Simulation summary

- wurtzite AlN (space group P63mc), Er on Al's site, neutral: PBEsol shortest Er–N distance around Er (×3) 2.12 angstrom, Er–N bond-stretching stiffness for each of the 3 N atoms closest to Er 13.0 eV/Å², Er–N distance (4th nearest N atom) 2.17 angstrom, k_stretch(Er–N) for the 4th nearest N 9.9 eV/Å²
- β-Si₃N₄, silicon-site erbium (Er_Si), charge state -1: r2SCAN shortest Er–N distance around Er (×2) 2.08 angstrom, Er–N bond-stretching stiffness for each of the 2 N atoms closest to Er 16.3 eV/Å², interatomic distance r(Er–N) to the 3rd through 4th closest N atoms 2.09 angstrom, Er–N stretching force constant for the 3rd to 4th nearest N atoms 14.9 eV/Å²